At the DFT-r2SCAN level, RaBa3O4 (radium barium oxide) in Pm-3m, no. 221 (remark: without LO-TO splitting) shows an ω_max(Γ) of 190 cm-1.